Calculated properties

2H-MoS2 (P63/mmc) with Ta on 2% of the Mo sites (3.7×10²⁰ cm⁻³), bulk layered crystal, periodic array of neutral dopants, at the undoped r2SCAN+rVV10 lattice, no spin-orbit coupling by r2SCAN on r2SCAN+rVV10 geometries (remark: not checked against measurements) => host-core-aligned shift of the valence band maximum (VBM) with doping 0.041 eV, band-unfolding weight of the VBM state 97 %, atom-projected weight of Ta at the valence band edge E$_V$ 1.5 %, conduction-band shift ΔE$_c$ relative to the undoped crystal, aligned at the host cores 0.017 eV, Bloch spectral weight of the CB edge 98 %, Ta character at the bottom of the conduction band 0.2 %
surface reaction CHOH_ads → COH_ads + H_ads on single-crystal Ru(0001) by r2SCAN+rVV10//rev-vdW-DF2 (remark: the same calculation in rev-vdW-DF2 missed its lab check; the saddle is mainly another motion than the bond's breaking) => E$_{TS}$ − E$_{IS}$, with the adsorbed reactant as initial state 0.14 eV
non-crystalline Al$_2$O$_3$ with 7.2 surface OH groups per square nanometer, reaction O-[C3H9Si]* + WCl5 → O-WCl4* + [C3H9Si]Cl at a full inhibitor layer of (dimethylamino)trimethylsilane (bound by SiMe3(NMe2) + H* → SiC3H9* + C2H7N; 2.7 per nm²), less one molecule per cell,, 1.11 nm² cell, gas at 10 Pa by transition-state theory on HSE06-D3(BJ)//r2SCAN+rVV10 (remark: not checked against measurements; one patch of a glass that a learned potential made; the slab has a lower form; with estimated vibrations) => log10 of the surface reaction rate constant relative to the adsorbed state, k in s⁻¹, T = 400 °C 1.1
MgO [Fm-3m], C on O's site, charge +2, spin 1, about C2v symmetry, nucleus: Mg with 6 O at 2.02 to 2.38 Å, 3.18 Å from the atom with the most spin, mean of 2 alike by DD-PBE0 on HSE06 geometries (remark: this charge is never the stable one; the isotropic part lacks core polarization) => isotropic hyperfine constant a(²⁵Mg) -0.72 MHz, dipolar hyperfine constant b(²⁵Mg) with A∥ = a + 2b -0.20 MHz
interstitial Al in organosilicate glass (SiCOH), CH3/Si = 1/3, mean over cells' lowest sites by PBEsol on r2SCAN geometries (remark: not checked against measurements; the glass is a bond-switching model) => (+2/+1) charge transition level above the VBM 0.44 eV, (+1/0) charge transition level above the VBM 4.22 eV
product complex of the gas-phase ligand exchange TiCpCl3 + Al(CH3)3 → Ti(CH3)CpCl2 + Al(CH3)2Cl, singlet by ωB97X-D3(BJ) => Al-Cl bond distance (bond that forms during the reaction) 2.25 Å, bond order (Mayer) of the Al–Cl bond formed on going from reactants to products 0.66
bare Ru(0001) vs. methylated a-SiO$_2$ as a SiOCH model (2.8 nm⁻² Si-CH$_3$, 1.4 nm⁻² OH), initial uptake of tricarbonyl(2,3-dimethylbutadiene)ruthenium after the inhibitor (dimethylamino)trimethylsilane (100 Pa; a full layer wherever it stays), precursor at 10 Pa by transition-state theory on optB88-vdW//r2SCAN+rVV10 (no better than guessing on published processes) (remark: r2SCAN+rVV10 missed its lab check on sticking probabilities; first steps on ideal surfaces, not a film's selectivity; one patch of a glass that a learned potential made; the limits are for a further step that takes 1 s or no time; the slab may have a lower form; this approach missed its lab check on selectivity; uptake on Ru(0001) is rough; uptake on SiOCH is rough) => lower estimate of log10 of the relative uptake rate, Ru(0001) vs. SiOCH, at T = 250 °C 4.5, lower estimate of log10 of the relative uptake rate, Ru(0001) vs. SiOCH, at T = 350 °C 3.7, upper limit of the log10 uptake-rate ratio Ru(0001)/SiOCH at 250 °C 7.4, upper limit of the log10 uptake-rate ratio Ru(0001)/SiOCH at 350 °C 8.3
MoOI$_2$⁻(g) → MoI$_2$(g) + O⁻(g) by ωB97M-V//ωB97X-D3(BJ) (remark: not checked against measurements; unsure, as CCSD(T) disagrees) => fragmentation energy at 0 K 7.46 eV
InGaZnO4 [P2/m], Zn on Ga's site next to interstitial H, Ga and Zn ordered in rows, charge 0, Cs symmetry, local vibrational mode: the 3rd highest of 3, a bend or wag of H across its bond to O by r2SCAN => ω$_{harm}$ 809 cm^-1, harmonic wavenumber after ¹⁶O → ¹⁸O isotopic substitution of one oxygen atom 0.97 Å from the defect's hydrogen 808 cm^-1
Cl⁻ + MoF$_2$Cl$_3$⁺ ion-pair channel of gas-phase MoF$_2$Cl$_4$ under electron impact by r2SCAN-D4//ωB97X-D3(BJ) (remark: not checked against measurements) => thermochemical onset at 0 K 7.37 eV
gaseous RhFCl2, name: dichlorofluororhodium by ωB97X-D3(BJ) => highest Cl Hirshfeld spin population 0.24
conversion of the ring species cyclo[CCCHCHCHCH]* to cyclo[CCCCHCHCH]* with release of H* onto Ir(211) by rev-vdW-DF2 (remark: not checked against measurements) => ΔE of reaction with adsorbates at infinite separation -0.13 eV